formula, symmetry, functional, result, experimental value
Cd₃Hg₂Zn₂S₇, #160, HISS, calculated smallest direct gap 1.844 eV, -
In₃AlP₂Sb₂, #25, HSE06, calculated smallest direct gap 0.729 eV; hole mass (harmonic mean over directions) 0.136 m_e, -
kesterite Cu2ZnSnSe4, I-4, PBE0-1/3, calculated smallest direct gap 2.198 eV, "band gap = 1.05 eV (kesterite, direct, at zone centre, diffuse reflectance and transmission)"
CdGaAsS, R3m, GW (G₀W₀@HSE06), calculated smallest direct gap 1.761 eV, -